Relaxed structures from a DFT study of these cases:
- an O vacancy with added H near the interface of Al2O3 on GaN(0001)
- an O vacancy near the interface of Al2O3 on GaN(0001)

They can include metastable forms and reference structures, such as a clean host or a free molecule. Learned potentials proposed many of the starting structures, and made any amorphous part.

A periodic cell (Al52Ga75H5N75O78, charge +3), relaxed in r2SCAN:
285
Lattice="11.4785 0 0 -0.4415 11.47 0 -0.3313 -0.3754 23.6772" pbc="T T T"
N 3.465 0.917 0.017
N 2.561 4.023 0.085
N 10.108 7.869 0.096
N 7.007 8.529 0.116
N 6.573 0.168 0.226
N 0.374 1.701 0.225
N 8.79 2.438 0.151
N 11.019 4.758 0.194
N 4.765 6.286 0.178
N 3.902 9.379 0.166
N 0.869 10.156 0.176
N 1.721 7.078 0.277
N 9.211 10.892 0.288
Ga 5.204 1.496 0.713
Ga 7.398 3.722 0.714
Ga 9.633 6.039 0.723
Ga 2.188 2.221 0.752
Ga 10.519 3.004 0.849
Ga 4.342 4.479 0.772
Ga 6.591 6.723 0.75
Ga 0.366 8.366 0.837
Ga 8.756 9.063 0.836
Ga 5.693 9.814 0.816
Ga 2.619 10.668 0.848
Ga 8.335 0.706 0.879
Ga 1.278 5.26 0.859
Ga 3.501 7.59 0.857
Ga 10.991 11.375 0.885
N 5.216 1.448 2.675
N 2.138 2.21 2.702
N 7.425 3.73 2.676
N 4.334 4.491 2.716
N 9.636 6.035 2.687
N 6.56 6.778 2.698
N 5.674 9.847 2.74
N 8.31 0.684 2.787
N 10.524 2.972 2.767
N 1.26 5.27 2.776
N 3.463 7.573 2.772
N 0.369 8.336 2.76
N 8.756 9.083 2.76
N 2.584 10.634 2.768
N 10.974 11.387 2.792
Ga 6.53 0.176 3.381
Ga 3.463 0.953 3.388
Ga 0.381 1.707 3.412
Ga 8.746 2.476 3.398
Ga 5.666 3.221 3.355
Ga 2.577 3.983 3.396
Ga 10.956 4.768 3.389
Ga 7.877 5.507 3.352
Ga 4.792 6.275 3.365
Ga 1.693 7.056 3.413
Ga 10.078 7.803 3.393
Ga 6.99 8.562 3.386
Ga 3.907 9.355 3.41
Ga 0.82 10.111 3.426
Ga 9.195 10.871 3.416
N 6.527 0.173 5.32
N 3.439 0.937 5.33
N 0.362 1.692 5.349
N 8.745 2.462 5.339
N 5.655 3.219 5.301
N 2.554 3.981 5.34
N 10.948 4.752 5.336
N 7.862 5.513 5.298
N 4.772 6.284 5.31
N 1.675 7.043 5.348
N 10.072 7.804 5.334
N 6.979 8.584 5.327
N 3.886 9.351 5.343
N 0.798 10.099 5.357
N 9.19 10.872 5.352
Ga 4.33 4.496 5.941
Ga 6.542 6.793 5.943
Ga -0.08 -0.094 5.999
Ga 8.294 0.672 5.975
Ga 5.204 1.442 5.966
Ga 2.118 2.199 6.001
Ga 10.514 2.965 5.984
Ga 7.415 3.735 5.957
Ga 1.231 5.26 5.989
Ga 9.618 6.021 5.968
Ga 3.443 7.56 5.962
Ga 0.354 8.316 5.996
Ga 8.751 9.084 5.977
Ga 5.652 9.863 5.974
Ga 2.557 10.622 5.988
N -0.079 -0.111 7.949
N 8.285 0.661 7.926
N 5.18 1.439 7.909
N 10.512 2.945 7.94
N 7.404 3.729 7.905
N 4.315 4.5 7.883
N 9.601 6.012 7.914
N 6.535 6.811 7.885
N 3.42 7.563 7.907
N 0.347 8.301 7.945
N 8.757 9.085 7.923
N 5.631 9.878 7.92
N 2.532 10.614 7.932
N 2.1 2.189 7.957
N 1.213 5.251 7.957
Ga 8.73 2.446 8.537
Ga 5.629 3.219 8.517
Ga 2.565 3.977 8.54
Ga 7.829 5.519 8.536
Ga 4.764 6.294 8.482
Ga 6.972 8.609 8.515
Ga 3.862 9.349 8.545
Ga 6.509 0.196 8.58
Ga 3.43 0.911 8.579
Ga 0.338 1.655 8.609
Ga 10.904 4.739 8.566
Ga 1.672 7.04 8.579
Ga 10.06 7.785 8.564
Ga 0.786 10.073 8.611
Ga 9.189 10.875 8.575
N 4.758 6.313 10.406
N 6.468 0.25 10.545
N 3.397 0.891 10.54
N 8.723 2.447 10.48
N 5.608 3.231 10.459
N 2.58 3.969 10.507
N 10.861 4.731 10.548
N 7.781 5.52 10.496
N 10.052 7.754 10.517
N 6.97 8.658 10.453
N 3.841 9.355 10.488
N 9.202 10.887 10.526
N 0.32 1.617 10.605
N 1.679 7.003 10.576
N 0.785 10.004 10.582
Ga 7.377 3.71 11.038
Ga 4.357 4.554 11.049
Ga 1.2 5.194 11.024
Ga 6.484 6.858 11.047
Ga 2.106 2.181 11.112
Ga 10.461 2.915 11.113
Ga 3.469 7.571 11.087
Ga 8.758 9.108 11.054
Ga 5.612 9.914 11.072
Ga 8.272 0.667 11.183
Ga 5.106 1.513 11.196
Ga 9.512 6.016 11.183
Ga 0.32 8.219 11.23
Ga 2.522 10.582 11.206
Ga -0.524 11.257 11.288
H 8.344 0.653 12.723
O 6.505 7.37 12.827
O 7.308 3.339 12.875
O 4.778 4.791 12.893
O 1.028 4.955 12.881
O 3.832 7.489 12.907
O 9.028 8.982 12.901
O 5.286 9.994 12.892
O 4.648 1.998 13.018
O 1.867 2.337 12.956
O 8.955 6.155 13.029
O 10.418 2.948 13.088
O 0.168 7.816 13.142
O -0.274 10.677 13.11
O 2.524 10.779 13.103
Al 8.064 7.703 13.589
Al 0.605 3.397 13.701
Al 5.61 3.352 13.73
Al 5.228 8.38 13.782
Al 8.747 2.864 13.858
Al 4.001 6.034 13.91
Al 0.797 6.352 13.928
Al 10.536 9.18 14.009
Al 4.118 10.883 13.97
Al 3.034 2.309 14.318
Al 1.123 11.031 14.319
Al 9.305 5.715 14.697
O 8.671 1.333 14.79
O 2.39 6.2 14.759
O 6.91 8.61 14.836
O 5.556 0.453 15.002
O 4.131 3.638 14.978
O -0.381 5.431 14.962
O 9.545 7.591 15.027
O 4.207 9.4 14.992
O 8.953 4.048 15.131
O 5.033 6.804 15.103
O 0.478 0.712 15.195
O 3.116 0.695 15.191
O 6.634 2.984 15.223
O 9.411 10.221 15.221
Al 10.193 0.475 15.331
O 1.441 3.08 15.257
O 0.656 9.493 15.264
Al 7.018 1.191 15.573
O 7.582 5.974 15.712
Al 7.879 9.678 15.889
Al 6.452 7.315 16.106
Al 7.438 4.236 16.234
Al 4.496 0.855 16.483
Al 2.485 6.537 16.476
O 7.207 11.105 16.549
Al 0.698 2.031 16.562
Al 4.322 3.976 16.698
Al -0.21 5.275 16.728
Al 4.069 9.199 16.682
O 10.401 1.483 16.773
Al 9.449 7.659 16.797
O 0.76 6.749 16.886
Al 0.843 8.743 16.864
O 2.632 8.235 16.98
O 7.887 8.335 17.092
O 6.126 1.463 17.205
O 3.799 2.383 17.274
O 5.92 4.535 17.369
O 3.204 5.24 17.416
O 9.734 6.034 17.417
O 5.329 8.091 17.354
O 0.093 3.698 17.456
O 10.606 8.8 17.458
O 3.959 10.778 17.504
O 8.501 3.725 17.684
Al 9.518 2.348 17.943
Al 7.103 0.361 18.05
O 1.452 1.49 18.193
O 1.262 9.666 18.646
O 8.468 1.149 18.73
Al 9.062 5.013 18.741
Al 3.324 2.342 18.965
Al 5.12 7.707 19.055
Al 10.312 9.419 19.084
Al 1.541 0.024 19.247
Al 5.883 4.647 19.19
Al 0.38 3.364 19.301
O 2.185 3.713 19.34
O 8.704 10.154 19.343
O 5.923 10.839 19.306
O 10.505 2.227 19.424
Al 2.981 5.326 19.36
O 4.673 6.046 19.376
Al 4.123 10.719 19.391
O -0.617 11.087 19.36
O 10.712 4.927 19.486
O 1.707 6.701 19.49
O 3.816 8.872 19.457
O 3.374 0.609 19.562
Al 2.107 8.449 19.585
Al 9.84 0.528 19.683
O 4.85 3.26 19.683
O 7.589 5.142 19.755
O 10.461 7.835 19.935
O 6.555 8.109 19.941
Al 7.149 9.73 19.881
Al 0.006 6.42 19.986
H 8.042 6.939 20.566
O 1.591 -0.08 21.21
O 0.603 3.522 21.276
O 3.033 5.185 21.288
O 3.949 10.669 21.337
O 9.321 0.652 21.404
O 6.972 2.731 21.41
O 1.864 8.776 21.351
O 5.729 4.882 21.5
O 8.2 7.068 21.52
O 3.468 2.328 21.556
Al 5.224 3.057 21.607
O 9.182 3.809 21.588
O 7.337 9.776 21.638
Al 7.53 4.624 21.689
O -0.404 6.194 21.696
O 4.796 7.714 21.707
O 10.297 9.486 21.723
Al 3.199 0.541 21.767
Al 2.268 3.661 21.885
Al 9.947 7.621 21.887
Al 6.637 8.124 21.919
Al 8.524 2.162 21.981
Al 10.764 4.44 22.03
Al 4.44 5.973 22.018
Al 3.589 9.045 22.003
Al 0.564 9.911 22.017
Al 8.865 10.505 22.163
H 6.276 -0.251 22.884
H 0.028 1.317 22.882
H 1.359 6.683 22.936
N 5.301 2.874 23.64
N 7.575 5.092 23.628

A periodic cell (Al52Ga75H5N75O78, charge +3), relaxed in r2SCAN:
285
Lattice="11.4785 0 0 -0.4415 11.47 0 -0.3313 -0.3754 23.6772" pbc="T T T"
N 3.473 0.945 0.044
N 7.019 8.574 0.041
N 8.8 2.454 0.133
N 2.567 4.054 0.073
N 4.782 6.315 0.14
N 9.227 10.84 0.055
N 6.571 0.197 0.24
N 0.379 1.716 0.203
N 11.025 4.796 0.163
N 10.137 7.858 0.245
N 3.936 9.396 0.237
N 0.904 10.164 0.221
N 1.736 7.098 0.286
Ga 5.22 1.523 0.711
Ga 2.186 2.247 0.741
Ga 7.409 3.742 0.675
Ga 4.352 4.509 0.746
Ga 9.632 6.032 0.747
Ga 6.61 6.776 0.688
Ga 8.383 0.672 0.775
Ga 10.531 3.024 0.812
Ga 1.282 5.281 0.848
Ga 8.745 9.098 0.802
Ga 5.732 9.836 0.824
Ga 10.96 11.371 0.795
Ga 3.522 7.599 0.864
Ga 0.411 8.388 0.896
Ga 2.642 10.697 0.881
N 7.427 3.752 2.646
N 8.333 0.686 2.717
N 5.224 1.47 2.676
N 2.138 2.23 2.695
N 10.53 2.994 2.738
N 4.337 4.513 2.699
N 9.632 6.038 2.702
N 6.568 6.8 2.661
N 8.754 9.107 2.738
N 10.961 11.397 2.732
N 1.258 5.288 2.771
N 3.469 7.582 2.782
N 0.384 8.35 2.804
N 5.686 9.86 2.751
N 2.591 10.654 2.795
Ga 6.553 0.195 3.347
Ga 8.749 2.483 3.344
Ga 5.671 3.245 3.335
Ga 7.869 5.522 3.339
Ga 3.468 0.979 3.38
Ga 0.373 1.713 3.373
Ga 2.578 4.002 3.381
Ga 10.957 4.778 3.386
Ga 4.806 6.291 3.351
Ga 1.703 7.064 3.427
Ga 10.072 7.82 3.377
Ga 6.999 8.573 3.376
Ga 3.916 9.369 3.407
Ga 0.812 10.143 3.416
Ga 9.199 10.886 3.392
N 6.531 0.187 5.3
N 3.433 0.954 5.324
N 0.351 1.701 5.323
N 8.738 2.477 5.302
N 5.652 3.24 5.289
N 2.55 3.997 5.333
N 10.939 4.765 5.338
N 7.851 5.527 5.292
N 4.773 6.296 5.306
N 10.06 7.816 5.329
N 6.978 8.588 5.322
N 3.881 9.36 5.346
N 9.188 10.882 5.335
N 1.671 7.053 5.364
N 0.785 10.119 5.354
Ga 8.298 0.69 5.943
Ga 5.201 1.458 5.936
Ga 7.413 3.749 5.942
Ga 4.325 4.51 5.933
Ga 6.538 6.803 5.947
Ga 11.388 -0.076 5.992
Ga 2.105 2.213 5.978
Ga 10.504 2.972 5.963
Ga 1.221 5.268 5.987
Ga 9.604 6.036 5.961
Ga 3.443 7.568 5.958
Ga 0.34 8.332 5.984
Ga 8.743 9.098 5.969
Ga 5.653 9.873 5.951
Ga 2.549 10.637 5.971
N 8.29 0.678 7.895
N 5.166 1.452 7.883
N 2.08 2.199 7.938
N 10.496 2.955 7.929
N 7.394 3.746 7.902
N 4.302 4.511 7.885
N 9.572 6.027 7.918
N 6.521 6.817 7.9
N 3.41 7.564 7.912
N 0.32 8.312 7.944
N 8.737 9.097 7.925
N 5.625 9.877 7.906
N 2.514 10.624 7.921
N -0.096 -0.095 7.95
N 1.19 5.255 7.962
Ga 6.513 0.209 8.508
Ga 8.717 2.458 8.527
Ga 5.621 3.225 8.5
Ga 2.548 3.978 8.528
Ga 4.755 6.299 8.493
Ga 6.96 8.61 8.524
Ga 3.846 9.36 8.514
Ga 3.411 0.928 8.554
Ga 0.325 1.673 8.608
Ga 10.868 4.75 8.557
Ga 7.809 5.53 8.565
Ga 1.649 7.049 8.556
Ga 10.032 7.796 8.571
Ga 0.767 10.085 8.599
Ga 9.172 10.884 8.57
N 6.49 0.259 10.45
N 5.595 3.224 10.449
N 4.742 6.312 10.436
N 3.381 0.91 10.517
N 8.698 2.459 10.471
N 2.557 3.966 10.501
N 10.804 4.747 10.541
N 10.003 7.765 10.535
N 6.942 8.657 10.484
N 3.817 9.361 10.467
N 9.175 10.887 10.53
N 0.308 1.638 10.618
N 7.736 5.537 10.553
N 1.646 7.007 10.561
N 0.755 10.013 10.577
Ga 4.338 4.533 11.031
Ga 1.159 5.188 10.975
Ga 3.428 7.576 11.038
Ga 5.592 9.964 10.986
Ga 5.134 1.472 11.115
Ga 10.427 2.925 11.118
Ga 7.352 3.706 11.069
Ga 6.449 6.886 11.12
Ga 8.727 9.12 11.103
Ga 8.255 0.681 11.17
Ga 2.094 2.189 11.153
Ga 9.469 6.036 11.239
Ga 0.284 8.222 11.207
Ga 2.497 10.601 11.175
Ga -0.553 11.276 11.273
H 8.282 0.669 12.713
O 0.929 4.924 12.804
O 5.231 10.213 12.799
O 7.267 3.288 12.896
O 4.743 4.677 12.902
O 3.829 7.507 12.886
O 4.855 1.653 12.997
O 1.854 2.381 13.018
O 6.398 7.505 12.952
O 8.958 8.987 12.973
O 10.348 2.908 13.095
O 8.851 6.191 13.118
O 0.065 7.771 13.096
O -0.356 10.724 13.105
O 2.491 10.846 13.053
Al 5.065 8.642 13.582
Al 0.492 3.439 13.709
Al 8.005 7.729 13.726
Al 4.548 -0.168 13.845
Al 5.58 3.168 13.754
Al 3.952 5.989 13.81
Al 8.685 2.797 13.905
Al 0.714 6.307 13.864
Al 10.505 9.187 14
Al 1.106 11.02 14.251
Al 2.794 2.344 14.538
O 2.333 6.127 14.578
O 8.674 1.254 14.846
Al 9.248 5.696 14.785
O -0.42 5.29 14.869
O 4.248 9.43 14.931
O 4.1 3.489 14.976
O 0.695 9.416 15.035
O 5.609 0.394 15.133
O 6.999 8.446 15.141
O 3.171 0.705 15.155
O 8.881 4.017 15.15
O 9.562 7.548 15.169
O 0.522 0.639 15.284
O 6.613 2.889 15.262
O 1.309 3.088 15.306
O 9.422 10.157 15.335
Al 10.216 0.419 15.387
O 4.642 6.444 15.393
Al 7.074 1.085 15.717
O 7.469 5.915 15.774
Al 6.173 7.086 16.028
Al 7.966 9.545 16.172
Al 7.391 4.156 16.274
Al 2.78 6.507 16.265
Al 0.965 8.505 16.488
Al 4.563 0.852 16.555
Al -0.087 5.192 16.625
O 0.893 6.671 16.607
Al 4.128 9.266 16.632
Al 0.658 2.022 16.669
Al 4.328 3.956 16.694
O 7.202 10.975 16.702
O 10.389 1.521 16.769
Al 9.734 7.644 16.943
O 2.694 8.242 16.854
O 6.2 1.405 17.316
O 3.824 2.364 17.288
O 9.84 5.926 17.332
O 5.384 8.1 17.31
O 5.899 4.51 17.398
O 3.165 5.188 17.389
O -0.52 8.848 17.356
O 0.153 3.702 17.499
O 3.933 10.782 17.532
O 8.319 8.443 17.626
O 8.473 3.671 17.703
Al 9.463 2.282 17.984
Al 7.076 0.226 18.229
O 1.514 1.548 18.249
O 8.519 1.013 18.746
Al 9.07 4.974 18.712
Al 3.3 2.355 18.975
Al 5.145 7.778 19.044
Al 10.741 9.509 19.032
O -0.165 -0.206 19.104
O 1.137 9.665 19.142
Al 5.85 4.688 19.232
Al 0.364 3.403 19.34
Al 2.936 5.366 19.322
O 4.632 6.103 19.328
Al 1.556 0.097 19.363
O 10.479 2.27 19.438
O 2.181 3.742 19.382
O 3.79 8.878 19.413
O 10.673 4.921 19.518
O 1.594 6.727 19.456
O 10.191 7.759 19.462
Al 8.326 8.386 19.542
Al 4.123 10.73 19.467
O 5.838 10.921 19.524
O 3.356 0.625 19.622
Al 9.88 0.527 19.73
O 4.832 3.27 19.687
O 7.607 5.159 19.743
Al 2.14 8.404 19.753
O 8.951 10.035 19.829
Al -0.138 6.484 19.899
O 6.619 8.091 19.851
H 6.577 10.469 20.781
O 1.547 -0.04 21.284
O 0.594 3.587 21.285
O 3.028 5.258 21.268
O 9.399 0.673 21.425
O 6.981 2.733 21.399
O 5.726 4.892 21.43
O 8.375 7.782 21.387
O 3.874 10.669 21.399
O 1.967 8.682 21.511
O 3.453 2.359 21.574
Al 5.218 3.053 21.582
O 9.185 3.809 21.574
Al 7.525 4.58 21.626
O -0.493 6.311 21.624
O 6.999 10.075 21.63
O 4.83 7.765 21.658
O 10.534 9.333 21.652
Al 3.183 0.571 21.802
Al 6.657 8.291 21.777
Al 8.821 10.367 21.815
Al 2.272 3.72 21.863
Al 8.548 2.149 21.965
Al 10.74 4.508 21.992
Al 4.465 6.021 21.972
Al 9.948 7.676 22.122
Al 3.648 9.059 22.094
Al 0.679 9.871 22.067
H 6.276 -0.264 22.901
H 0.031 1.335 22.86
H 1.389 6.739 22.945
N 5.309 2.9 23.62
N 7.592 5.134 23.561

A periodic cell (Al52Ga75H5N75O78, charge +3), relaxed in r2SCAN:
285
Lattice="11.4785 0 0 -0.4415 11.47 0 -0.3313 -0.3754 23.6772" pbc="T T T"
N 3.49 0.942 0.033
N 8.81 2.462 0.141
N 2.578 4.066 0.052
N 4.801 6.333 0.132
N 6.602 0.193 0.236
N 0.4 1.73 0.214
N 11.029 4.805 0.155
N 10.126 7.864 0.249
N 7.049 8.561 0.215
N 3.975 9.399 0.206
N 0.914 10.168 0.229
N 9.266 10.876 0.156
N 1.744 7.108 0.282
Ga 5.239 1.515 0.699
Ga 2.208 2.258 0.73
Ga 7.416 3.737 0.69
Ga 4.356 4.521 0.735
Ga 8.398 0.689 0.814
Ga 10.545 3.033 0.815
Ga 1.29 5.288 0.837
Ga 9.637 6.035 0.757
Ga 6.613 6.754 0.751
Ga 10.998 11.394 0.837
Ga 3.533 7.612 0.856
Ga 0.41 8.39 0.89
Ga 8.79 9.127 0.878
Ga 5.74 9.858 0.87
Ga 2.662 10.69 0.864
N 8.343 0.698 2.749
N 5.238 1.473 2.67
N 2.155 2.239 2.689
N 10.542 3.001 2.744
N 7.436 3.756 2.657
N 4.346 4.522 2.691
N 9.64 6.044 2.713
N 6.574 6.795 2.706
N 1.268 5.295 2.764
N 3.481 7.591 2.777
N 0.392 8.355 2.802
N 8.777 9.117 2.797
N 5.693 9.873 2.785
N 2.607 10.655 2.784
N 10.985 11.41 2.766
Ga 5.676 3.251 3.334
Ga 6.562 0.209 3.37
Ga 3.48 0.982 3.373
Ga 0.393 1.728 3.383
Ga 8.762 2.494 3.36
Ga 2.589 4.01 3.376
Ga 10.97 4.785 3.389
Ga 7.882 5.522 3.361
Ga 4.807 6.295 3.365
Ga 1.713 7.07 3.422
Ga 10.09 7.821 3.4
Ga 7.009 8.579 3.396
Ga 3.922 9.375 3.42
Ga 0.83 10.145 3.422
Ga 9.219 10.903 3.42
N 6.538 0.198 5.317
N 3.441 0.96 5.319
N 0.362 1.713 5.332
N 8.748 2.488 5.314
N 5.658 3.247 5.289
N 2.558 4.006 5.329
N 10.949 4.773 5.341
N 7.861 5.532 5.308
N 4.777 6.303 5.316
N 10.072 7.821 5.347
N 6.986 8.595 5.34
N 1.68 7.06 5.361
N 3.888 9.367 5.356
N 0.797 10.124 5.36
N 9.2 10.894 5.357
Ga 5.205 1.468 5.941
Ga 4.331 4.516 5.937
Ga -0.076 -0.066 5.999
Ga 8.307 0.701 5.956
Ga 2.116 2.223 5.979
Ga 10.513 2.982 5.97
Ga 7.418 3.754 5.951
Ga 1.231 5.276 5.987
Ga 9.614 6.041 5.972
Ga 6.545 6.809 5.954
Ga 3.448 7.575 5.965
Ga 0.353 8.338 5.991
Ga 8.755 9.106 5.978
Ga 5.66 9.881 5.959
Ga 2.558 10.647 5.976
N 8.296 0.689 7.904
N 5.168 1.461 7.886
N 2.086 2.21 7.938
N 10.5 2.964 7.934
N 7.397 3.753 7.907
N 4.306 4.518 7.888
N 9.577 6.035 7.925
N 6.527 6.824 7.905
N 3.415 7.572 7.917
N 0.329 8.32 7.949
N 8.745 9.106 7.932
N 5.63 9.886 7.912
N 2.52 10.635 7.926
N -0.087 -0.084 7.955
N 1.197 5.264 7.963
Ga 6.518 0.22 8.509
Ga 8.72 2.468 8.535
Ga 5.624 3.234 8.505
Ga 2.553 3.987 8.531
Ga 4.76 6.306 8.495
Ga 6.967 8.618 8.523
Ga 3.851 9.37 8.516
Ga 3.414 0.939 8.558
Ga 0.331 1.685 8.609
Ga 10.875 4.758 8.558
Ga 7.813 5.536 8.569
Ga 1.655 7.057 8.56
Ga 10.039 7.803 8.573
Ga 0.773 10.094 8.603
Ga 9.18 10.895 8.573
N 6.493 0.27 10.447
N 4.747 6.319 10.437
N 3.378 0.924 10.519
N 8.696 2.471 10.478
N 5.595 3.232 10.451
N 2.558 3.977 10.505
N 10.806 4.755 10.537
N 10.009 7.771 10.536
N 6.949 8.665 10.481
N 3.821 9.373 10.468
N 9.181 10.9 10.531
N 0.309 1.655 10.615
N 7.739 5.541 10.554
N 1.65 7.017 10.564
N 0.756 10.023 10.579
Ga 4.339 4.54 11.032
Ga 1.16 5.199 10.975
Ga 3.434 7.586 11.035
Ga 5.6 9.973 10.976
Ga 5.135 1.478 11.113
Ga 10.425 2.937 11.118
Ga 7.348 3.714 11.079
Ga 6.456 6.893 11.116
Ga 8.734 9.13 11.096
Ga 8.257 0.689 11.171
Ga 2.092 2.202 11.16
Ga 9.472 6.041 11.235
Ga 0.288 8.232 11.206
Ga 2.497 10.611 11.175
Ga -0.105 -0.172 11.27
H 8.283 0.675 12.713
O 0.901 4.944 12.797
O 5.26 10.224 12.791
O 7.246 3.294 12.909
O 4.734 4.674 12.904
O 3.851 7.516 12.877
O 6.42 7.508 12.942
O 4.858 1.645 12.992
O 1.822 2.403 13.023
O 8.978 9.004 12.964
O 2.495 10.861 13.045
O 10.326 2.925 13.094
O 8.854 6.191 13.111
O 0.065 7.798 13.103
O -0.337 10.787 13.104
Al 5.092 8.65 13.569
Al 0.457 3.472 13.717
Al 8.031 7.741 13.719
Al 4.551 -0.176 13.823
Al 5.558 3.16 13.76
Al 3.948 5.998 13.794
Al 8.67 2.801 13.902
Al 0.693 6.321 13.865
Al 10.531 9.254 13.97
Al 1.124 11.085 14.277
Al 2.748 2.362 14.547
O 2.326 6.129 14.549
O 8.643 1.27 14.841
Al 9.224 5.693 14.781
O 11.034 5.272 14.855
O 4.23 9.446 14.886
O 4.067 3.484 14.973
O 0.701 9.461 15.02
O 5.555 0.404 15.146
O 3.101 0.714 15.142
O 6.986 8.463 15.116
O 8.84 4.023 15.154
O 9.522 7.53 15.168
O 0.488 0.666 15.329
O 6.569 2.878 15.29
O 1.27 3.11 15.313
O 9.441 10.171 15.299
Al 10.18 0.443 15.403
O 4.628 6.442 15.382
Al 7.034 1.083 15.729
O 7.434 5.92 15.8
Al 6.151 7.11 16.007
Al 7.985 9.557 16.126
Al 2.768 6.503 16.237
Al 7.352 4.159 16.276
Al 0.958 8.505 16.442
O 0.87 6.675 16.547
Al 4.504 0.839 16.567
Al -0.1 5.196 16.613
Al 4.072 9.284 16.581
O 7.246 11.009 16.63
Al 0.603 2.057 16.689
Al 4.281 3.948 16.688
O 10.329 1.55 16.791
O 2.672 8.229 16.816
Al 9.722 7.648 16.933
O 3.77 2.361 17.295
O 9.83 5.929 17.338
O 5.329 8.134 17.257
O -0.507 8.835 17.333
O 6.143 1.316 17.36
O 5.852 4.481 17.397
O 3.13 5.194 17.378
O 0.153 3.728 17.505
O 3.757 10.768 17.484
O 8.348 8.52 17.591
O 8.42 3.66 17.714
Al 9.358 2.238 18.02
Al 7.059 0.093 18.204
O 1.442 1.653 18.358
Al 9.068 4.953 18.702
O 8.441 0.96 18.795
O -0.165 -0.168 19.041
Al 3.289 2.363 19.003
Al 5.101 7.804 18.977
Al 10.732 9.542 18.976
Al 5.802 4.644 19.211
O 1.1 9.669 19.187
O 5.797 10.48 19.221
Al 0.371 3.329 19.32
Al 2.906 5.401 19.32
O 4.613 6.105 19.312
Al 1.537 0.114 19.39
O 10.403 2.271 19.441
O 2.196 3.773 19.426
O 1.546 6.724 19.45
O 3.726 8.816 19.432
Al 4.098 10.675 19.409
O 10.645 4.902 19.534
O 6.769 7.633 19.5
O 10.177 7.778 19.461
Al 8.367 8.452 19.544
O 3.344 0.613 19.595
Al 9.854 0.484 19.735
O 4.838 3.228 19.698
O 7.567 5.176 19.724
H 7.02 6.695 19.745
Al 2.08 8.391 19.787
O 9.01 10.056 19.767
Al -0.182 6.474 19.893
O 1.536 -0.048 21.293
O 0.584 3.562 21.281
O 3.035 5.307 21.277
O 8.295 7.617 21.348
O 3.895 10.683 21.348
O 9.441 0.684 21.45
O 6.983 2.73 21.41
O 5.725 4.884 21.422
O 1.983 8.684 21.541
O 3.447 2.355 21.564
Al 5.219 3.038 21.595
O 9.168 3.823 21.582
O -0.514 6.317 21.623
O 4.984 7.797 21.625
Al 7.513 4.572 21.67
O 10.47 9.328 21.71
O 7.155 9.954 21.692
Al 3.186 0.561 21.79
Al 2.273 3.74 21.83
Al 8.808 10.422 21.932
Al 8.557 2.147 21.968
Al 10.737 4.507 21.975
Al 4.501 6.048 21.962
Al 6.751 8.342 22.05
Al 9.885 7.656 22.115
Al 3.712 9.074 22.052
Al 0.651 9.856 22.074
H 6.354 -0.303 22.898
H 0.04 1.333 22.871
H 1.4 6.752 22.941
N 5.315 2.902 23.622
N 7.586 5.133 23.586
